DFT results

Formula & Symmetry & System & Method & Remark & Result \\
\hline
CaLa2S2F4 & I4/mmm & valence-band holes & HSE06 + spin-orbit coupling & - & absolute Seebeck coefficient S(T = 300 K) at doping level N = 1e+18 cm⁻³ 509 μV/K; absolute Seebeck coefficient S(T = 300 K) at doping level N = 1e+19 cm⁻³ 312 μV/K; absolute Seebeck coefficient S(T = 300 K) at doping level N = 1e+20 cm⁻³ 136 μV/K; absolute Seebeck coefficient S(T = 300 K) at doping level N = 1e+21 cm⁻³ 40 μV/K \\
Cu2CdGeTe3S & Cm & electrons in the conduction band & r²SCAN + spin-orbit coupling & The undoped crystal's own electrons and holes change the coefficient by 10 μV/K or more up to 10¹⁸ per cm³ at 300 K, up to 10¹⁹ at 600 K and up to 10¹⁹ at 900 K, and the second set's often at heavier doping and lower temperature too. Those values hang on the gap, and on giving electrons and holes the same relaxation time. r2SCAN usually makes a gap too narrow. HSE06 gives these bands a gap of 0.66 eV & absolute Seebeck coefficient S(T = 300 K) at doping level N = 1e+18 cm⁻³ -277 μV/K; absolute Seebeck coefficient S(T = 300 K) at doping level N = 1e+19 cm⁻³ -148 μV/K; absolute Seebeck coefficient S(T = 300 K) at doping level N = 1e+20 cm⁻³ -56 μV/K \\
CaAu2F12 & C2 & valence-band holes & r²SCAN + spin-orbit coupling & The holes are so heavy that they may hop rather than move in bands, which the calculation assumes & absolute Seebeck coefficient S(T = 300 K) at doping level N = 1e+18 cm⁻³ 842 μV/K; absolute Seebeck coefficient S(T = 300 K) at doping level N = 1e+19 cm⁻³ 644 μV/K; absolute Seebeck coefficient S(T = 300 K) at doping level N = 1e+20 cm⁻³ 445 μV/K; absolute Seebeck coefficient S(T = 300 K) at doping level N = 1e+21 cm⁻³ 247 μV/K \\
Nb2Ru3Sn2 & R3m & valence-band holes & r²SCAN + spin-orbit coupling & The undoped crystal's own electrons and holes change the coefficient by 10 μV/K or more up to 10¹⁸ per cm³ at 300 K, up to 10¹⁹ at 600 K and up to 10²⁰ at 900 K, and the second set's often at heavier doping and lower temperature too. Those values, of which some even have their sign reversed, hang on the gap, and on giving electrons and holes the same relaxation time. HSE06 gives these bands a gap of 0.69 eV & absolute Seebeck coefficient S(T = 300 K) at doping level N = 1e+18 cm⁻³ 487 μV/K; absolute Seebeck coefficient S(T = 300 K) at doping level N = 1e+19 cm⁻³ 353 μV/K; absolute Seebeck coefficient S(T = 300 K) at doping level N = 1e+20 cm⁻³ 185 μV/K; absolute Seebeck coefficient S(T = 300 K) at doping level N = 1e+21 cm⁻³ 55 μV/K \\
chalcopyrite AgAlSe2 & - & valence-band holes & r²SCAN + spin-orbit coupling & - & absolute Seebeck coefficient S(T = 300 K) at doping level N = 1e+18 cm⁻³ 575 μV/K; absolute Seebeck coefficient S(T = 300 K) at doping level N = 1e+19 cm⁻³ 383 μV/K; absolute Seebeck coefficient S(T = 300 K) at doping level N = 1e+20 cm⁻³ 224 μV/K; absolute Seebeck coefficient S(T = 300 K) at doping level N = 1e+21 cm⁻³ 115 μV/K \\
IrAsSe & Pca21 & electrons in the conduction band & r²SCAN + spin-orbit coupling & - & absolute Seebeck coefficient S(T = 300 K) at doping level N = 1e+18 cm⁻³ -447 μV/K; absolute Seebeck coefficient S(T = 300 K) at doping level N = 1e+19 cm⁻³ -253 μV/K; absolute Seebeck coefficient S(T = 300 K) at doping level N = 1e+20 cm⁻³ -93 μV/K; absolute Seebeck coefficient S(T = 300 K) at doping level N = 1e+21 cm⁻³ -53 μV/K \\
Rb3Er(PO4)2 & P-3m1 & electrons in the conduction band & r²SCAN + spin-orbit coupling & - & absolute Seebeck coefficient S(T = 300 K) at doping level N = 1e+18 cm⁻³ -393 μV/K; absolute Seebeck coefficient S(T = 300 K) at doping level N = 1e+19 cm⁻³ -203 μV/K; absolute Seebeck coefficient S(T = 300 K) at doping level N = 1e+20 cm⁻³ -63 μV/K \\
Pt3Si & C2/m & electrons in the conduction band & r²SCAN + spin-orbit coupling & The undoped crystal's own electrons and holes change the coefficient by 10 μV/K or more up to 10²¹ per cm³ at 300 K, up to 10²¹ at 600 K and up to 10²¹ at 900 K, and the second set's often at heavier doping and lower temperature too. Those values, of which some even have their sign reversed, hang on the overlap, and on giving electrons and holes the same relaxation time & absolute Seebeck coefficient S(T = 300 K) at doping level N = 1e+18 cm⁻³ 7 μV/K; absolute Seebeck coefficient S(T = 300 K) at doping level N = 1e+19 cm⁻³ 7 μV/K; absolute Seebeck coefficient S(T = 300 K) at doping level N = 1e+20 cm⁻³ 4 μV/K; absolute Seebeck coefficient S(T = 300 K) at doping level N = 1e+21 cm⁻³ -19 μV/K \\
C2H8Li2N10O3 & P-1 & electrons in the conduction band & r²SCAN + spin-orbit coupling & The electrons are so heavy that they may hop rather than move in bands, which the calculation assumes & absolute Seebeck coefficient S(T = 300 K) at doping level N = 1e+18 cm⁻³ -682 μV/K; absolute Seebeck coefficient S(T = 300 K) at doping level N = 1e+19 cm⁻³ -484 μV/K; absolute Seebeck coefficient S(T = 300 K) at doping level N = 1e+20 cm⁻³ -285 μV/K; absolute Seebeck coefficient S(T = 300 K) at doping level N = 1e+21 cm⁻³ -83 μV/K \\
CaAlSiN3 & P21 & electrons in the conduction band & HSE06 + spin-orbit coupling & - & absolute Seebeck coefficient S(T = 300 K) at doping level N = 1e+18 cm⁻³ -515 μV/K; absolute Seebeck coefficient S(T = 300 K) at doping level N = 1e+19 cm⁻³ -319 μV/K; absolute Seebeck coefficient S(T = 300 K) at doping level N = 1e+20 cm⁻³ -138 μV/K; absolute Seebeck coefficient S(T = 300 K) at doping level N = 1e+21 cm⁻³ -33 μV/K \\
orthorhombic Bi4Ti3O12 & Aea2 & valence-band holes & r²SCAN + spin-orbit coupling & The holes are so heavy that they may hop rather than move in bands, which the calculation assumes & absolute Seebeck coefficient S(T = 300 K) at doping level N = 1e+18 cm⁻³ 759 μV/K; absolute Seebeck coefficient S(T = 300 K) at doping level N = 1e+19 cm⁻³ 561 μV/K; absolute Seebeck coefficient S(T = 300 K) at doping level N = 1e+20 cm⁻³ 362 μV/K; absolute Seebeck coefficient S(T = 300 K) at doping level N = 1e+21 cm⁻³ 162 μV/K \\
K3SbSe4 & R3c & valence-band holes & HSE06 + spin-orbit coupling & - & absolute Seebeck coefficient S(T = 300 K) at doping level N = 1e+18 cm⁻³ 564 μV/K; absolute Seebeck coefficient S(T = 300 K) at doping level N = 1e+19 cm⁻³ 368 μV/K; absolute Seebeck coefficient S(T = 300 K) at doping level N = 1e+20 cm⁻³ 192 μV/K; absolute Seebeck coefficient S(T = 300 K) at doping level N = 1e+21 cm⁻³ 72 μV/K \\
As2Se3 & R-3m & electrons & HSE06 + spin-orbit coupling & - & absolute Seebeck coefficient S(T = 300 K) at doping level N = 1e+18 cm⁻³ -294 μV/K; absolute Seebeck coefficient S(T = 300 K) at doping level N = 1e+19 cm⁻³ -148 μV/K; absolute Seebeck coefficient S(T = 300 K) at doping level N = 1e+20 cm⁻³ -90 μV/K; absolute Seebeck coefficient S(T = 300 K) at doping level N = 1e+21 cm⁻³ -50 μV/K \\
Ba2YGaS5 & P-1 & valence-band holes & r²SCAN + spin-orbit coupling & - & absolute Seebeck coefficient S(T = 300 K) at doping level N = 1e+18 cm⁻³ 515 μV/K; absolute Seebeck coefficient S(T = 300 K) at doping level N = 1e+19 cm⁻³ 319 μV/K; absolute Seebeck coefficient S(T = 300 K) at doping level N = 1e+20 cm⁻³ 144 μV/K; absolute Seebeck coefficient S(T = 300 K) at doping level N = 1e+21 cm⁻³ 47 μV/K \\
SrSn(PO4)2 & C2/c & electrons in the conduction band & r²SCAN + spin-orbit coupling & - & absolute Seebeck coefficient S(T = 300 K) at doping level N = 1e+18 cm⁻³ -440 μV/K; absolute Seebeck coefficient S(T = 300 K) at doping level N = 1e+19 cm⁻³ -247 μV/K; absolute Seebeck coefficient S(T = 300 K) at doping level N = 1e+20 cm⁻³ -90 μV/K; absolute Seebeck coefficient S(T = 300 K) at doping level N = 1e+21 cm⁻³ -22 μV/K \\
CoSi3P3 & P21 & valence-band holes & r²SCAN + spin-orbit coupling & The undoped crystal's own electrons and holes change the coefficient by 10 μV/K or more up to 10¹⁸ per cm³ at 900 K, and the second set's often at heavier doping and lower temperature too. Those values hang on the gap, and on giving electrons and holes the same relaxation time. r2SCAN usually makes a gap too narrow. HSE06 gives these bands a gap of 1.87 eV & absolute Seebeck coefficient S(T = 300 K) at doping level N = 1e+18 cm⁻³ 654 μV/K; absolute Seebeck coefficient S(T = 300 K) at doping level N = 1e+19 cm⁻³ 456 μV/K; absolute Seebeck coefficient S(T = 300 K) at doping level N = 1e+20 cm⁻³ 264 μV/K; absolute Seebeck coefficient S(T = 300 K) at doping level N = 1e+21 cm⁻³ 95 μV/K \\
monoclinic BaBiO3 & C2/m & electrons in the conduction band & r²SCAN + spin-orbit coupling & The undoped crystal's own electrons and holes change the coefficient by 10 μV/K or more up to 10¹⁸ per cm³ at 300 K, up to 10¹⁹ at 600 K and up to 10²⁰ at 900 K, and the second set's often at heavier doping and lower temperature too. Those values hang on the gap, and on giving electrons and holes the same relaxation time. r2SCAN usually makes a gap too narrow. HSE06 gives these bands a gap of 0.59 eV & absolute Seebeck coefficient S(T = 300 K) at doping level N = 1e+18 cm⁻³ -319 μV/K; absolute Seebeck coefficient S(T = 300 K) at doping level N = 1e+19 cm⁻³ -190 μV/K; absolute Seebeck coefficient S(T = 300 K) at doping level N = 1e+20 cm⁻³ -70 μV/K \\
Ba2SrB6O12 & R-3c & holes & r²SCAN + spin-orbit coupling & - & absolute Seebeck coefficient S(T = 300 K) at doping level N = 1e+18 cm⁻³ 720 μV/K; absolute Seebeck coefficient S(T = 300 K) at doping level N = 1e+19 cm⁻³ 522 μV/K; absolute Seebeck coefficient S(T = 300 K) at doping level N = 1e+20 cm⁻³ 322 μV/K; absolute Seebeck coefficient S(T = 300 K) at doping level N = 1e+21 cm⁻³ 118 μV/K \\
SnSiP3 & Pnma & electrons & r²SCAN + spin-orbit coupling & The undoped crystal's own electrons and holes change the coefficient by 10 μV/K or more up to 10²¹ per cm³ at 300 K, up to 10²¹ at 600 K and up to 10²¹ at 900 K, and the second set's often at heavier doping and lower temperature too. Those values hang on the overlap, and on giving electrons and holes the same relaxation time. r2SCAN can close a real gap. HSE06 gives these bands no gap & absolute Seebeck coefficient S(T = 300 K) at doping level N = 1e+18 cm⁻³ -1 μV/K; absolute Seebeck coefficient S(T = 300 K) at doping level N = 1e+19 cm⁻³ -1 μV/K; absolute Seebeck coefficient S(T = 300 K) at doping level N = 1e+20 cm⁻³ -1 μV/K; absolute Seebeck coefficient S(T = 300 K) at doping level N = 1e+21 cm⁻³ -1 μV/K \\
Cs2PtH4 & P42/mnm & valence-band holes & HSE06 + spin-orbit coupling & The holes are so heavy that they may hop rather than move in bands, which the calculation assumes & absolute Seebeck coefficient S(T = 300 K) at doping level N = 1e+18 cm⁻³ 782 μV/K; absolute Seebeck coefficient S(T = 300 K) at doping level N = 1e+19 cm⁻³ 583 μV/K; absolute Seebeck coefficient S(T = 300 K) at doping level N = 1e+20 cm⁻³ 385 μV/K; absolute Seebeck coefficient S(T = 300 K) at doping level N = 1e+21 cm⁻³ 189 μV/K \\
RbLu(SO4)2 & P2/c & holes & r²SCAN + spin-orbit coupling & The holes are so heavy that they may hop rather than move in bands, which the calculation assumes & absolute Seebeck coefficient S(T = 300 K) at doping level N = 1e+18 cm⁻³ 791 μV/K; absolute Seebeck coefficient S(T = 300 K) at doping level N = 1e+19 cm⁻³ 592 μV/K; absolute Seebeck coefficient S(T = 300 K) at doping level N = 1e+20 cm⁻³ 394 μV/K; absolute Seebeck coefficient S(T = 300 K) at doping level N = 1e+21 cm⁻³ 200 μV/K \\
Sr4Bi2O & P21/m & valence-band holes & r²SCAN + spin-orbit coupling & The undoped crystal's own electrons and holes change the coefficient by 10 μV/K or more up to 10¹⁹ per cm³ at 600 K and up to 10²⁰ at 900 K, and the second set's often at heavier doping and lower temperature too. Those values, of which some even have their sign reversed, hang on the gap, and on giving electrons and holes the same relaxation time. r2SCAN usually makes a gap too narrow. HSE06 gives these bands a gap of 0.14 eV & absolute Seebeck coefficient S(T = 300 K) at doping level N = 1e+18 cm⁻³ 332 μV/K; absolute Seebeck coefficient S(T = 300 K) at doping level N = 1e+19 cm⁻³ 178 μV/K; absolute Seebeck coefficient S(T = 300 K) at doping level N = 1e+20 cm⁻³ 80 μV/K; absolute Seebeck coefficient S(T = 300 K) at doping level N = 1e+21 cm⁻³ 26 μV/K \\
Cu3VSe4 & P-43m & electrons & r²SCAN + spin-orbit coupling & The undoped crystal's own electrons and holes change the coefficient by 10 μV/K or more up to 10¹⁹ per cm³ at 900 K, and the second set's often at heavier doping and lower temperature too. Those values, of which some even have their sign reversed, hang on the gap, and on giving electrons and holes the same relaxation time. r2SCAN usually makes a gap too narrow. HSE06 gives these bands a gap of 1.69 eV & absolute Seebeck coefficient S(T = 300 K) at doping level N = 1e+18 cm⁻³ -672 μV/K; absolute Seebeck coefficient S(T = 300 K) at doping level N = 1e+19 cm⁻³ -474 μV/K; absolute Seebeck coefficient S(T = 300 K) at doping level N = 1e+20 cm⁻³ -280 μV/K; absolute Seebeck coefficient S(T = 300 K) at doping level N = 1e+21 cm⁻³ -115 μV/K \\
MgBeS2 & I-42d & valence-band holes & HSE06 + spin-orbit coupling & - & absolute Seebeck coefficient S(T = 300 K) at doping level N = 1e+18 cm⁻³ 582 μV/K; absolute Seebeck coefficient S(T = 300 K) at doping level N = 1e+19 cm⁻³ 388 μV/K; absolute Seebeck coefficient S(T = 300 K) at doping level N = 1e+20 cm⁻³ 216 μV/K; absolute Seebeck coefficient S(T = 300 K) at doping level N = 1e+21 cm⁻³ 90 μV/K \\
In2TeS4 & I4/m & holes & r²SCAN + spin-orbit coupling & - & absolute Seebeck coefficient S(T = 300 K) at doping level N = 1e+18 cm⁻³ 734 μV/K; absolute Seebeck coefficient S(T = 300 K) at doping level N = 1e+19 cm⁻³ 536 μV/K; absolute Seebeck coefficient S(T = 300 K) at doping level N = 1e+20 cm⁻³ 340 μV/K; absolute Seebeck coefficient S(T = 300 K) at doping level N = 1e+21 cm⁻³ 154 μV/K \\
AuPS4 & P-1 & valence-band holes & HSE06 + spin-orbit coupling & - & absolute Seebeck coefficient S(T = 300 K) at doping level N = 1e+18 cm⁻³ 525 μV/K; absolute Seebeck coefficient S(T = 300 K) at doping level N = 1e+19 cm⁻³ 329 μV/K; absolute Seebeck coefficient S(T = 300 K) at doping level N = 1e+20 cm⁻³ 149 μV/K; absolute Seebeck coefficient S(T = 300 K) at doping level N = 1e+21 cm⁻³ 46 μV/K \\
TmRh3C & Pm-3m & holes & HSE06 hybrid DFT & - & absolute Seebeck coefficient S(T = 300 K) at doping level N = 1e+18 cm⁻³ -6 μV/K; absolute Seebeck coefficient S(T = 300 K) at doping level N = 1e+19 cm⁻³ -6 μV/K; absolute Seebeck coefficient S(T = 300 K) at doping level N = 1e+20 cm⁻³ -5 μV/K; absolute Seebeck coefficient S(T = 300 K) at doping level N = 1e+21 cm⁻³ 38 μV/K \\
cubic GeTe & Fm-3m & valence-band holes & r²SCAN + spin-orbit coupling & The undoped crystal's own electrons and holes change the coefficient by 10 μV/K or more up to 10¹⁸ per cm³ at 300 K, up to 10¹⁹ at 600 K and up to 10²⁰ at 900 K, and the second set's often at heavier doping and lower temperature too. Those values hang on the gap, and on giving electrons and holes the same relaxation time. r2SCAN can close a real gap. HSE06 gives these bands a gap of 0.29 eV & absolute Seebeck coefficient S(T = 300 K) at doping level N = 1e+18 cm⁻³ 114 μV/K; absolute Seebeck coefficient S(T = 300 K) at doping level N = 1e+19 cm⁻³ 140 μV/K; absolute Seebeck coefficient S(T = 300 K) at doping level N = 1e+20 cm⁻³ 111 μV/K; absolute Seebeck coefficient S(T = 300 K) at doping level N = 1e+21 cm⁻³ 34 μV/K \\
rocksalt BaSe & Fm-3m & electrons in the conduction band & r²SCAN + spin-orbit coupling & - & absolute Seebeck coefficient S(T = 300 K) at doping level N = 1e+18 cm⁻³ -497 μV/K; absolute Seebeck coefficient S(T = 300 K) at doping level N = 1e+19 cm⁻³ -302 μV/K; absolute Seebeck coefficient S(T = 300 K) at doping level N = 1e+20 cm⁻³ -126 μV/K; absolute Seebeck coefficient S(T = 300 K) at doping level N = 1e+21 cm⁻³ -32 μV/K \\
1T-TiSe2 & P-3m1 & valence-band holes & r²SCAN + spin-orbit coupling & The undoped crystal's own electrons and holes change the coefficient by 10 μV/K or more up to 10²⁰ per cm³ at 300 K, up to 10²¹ at 600 K and up to 10²¹ at 900 K, and the second set's often at heavier doping and lower temperature too. Those values, of which some even have their sign reversed, hang on the overlap, and on giving electrons and holes the same relaxation time. r2SCAN can close a real gap. HSE06 gives these bands no gap & absolute Seebeck coefficient S(T = 300 K) at doping level N = 1e+18 cm⁻³ -15 μV/K; absolute Seebeck coefficient S(T = 300 K) at doping level N = 1e+19 cm⁻³ -15 μV/K; absolute Seebeck coefficient S(T = 300 K) at doping level N = 1e+20 cm⁻³ -11 μV/K; absolute Seebeck coefficient S(T = 300 K) at doping level N = 1e+21 cm⁻³ 22 μV/K \\
wurtzite BP & P63mc & electrons in the conduction band & r²SCAN + spin-orbit coupling & - & absolute Seebeck coefficient S(T = 300 K) at doping level N = 1e+18 cm⁻³ -422 μV/K; absolute Seebeck coefficient S(T = 300 K) at doping level N = 1e+19 cm⁻³ -230 μV/K; absolute Seebeck coefficient S(T = 300 K) at doping level N = 1e+20 cm⁻³ -97 μV/K; absolute Seebeck coefficient S(T = 300 K) at doping level N = 1e+21 cm⁻³ -45 μV/K \\
Hg2P2O7·2H2O & P-1 & electrons in the conduction band & r²SCAN + spin-orbit coupling & - & absolute Seebeck coefficient S(T = 300 K) at doping level N = 1e+18 cm⁻³ -408 μV/K; absolute Seebeck coefficient S(T = 300 K) at doping level N = 1e+19 cm⁻³ -217 μV/K; absolute Seebeck coefficient S(T = 300 K) at doping level N = 1e+20 cm⁻³ -71 μV/K \\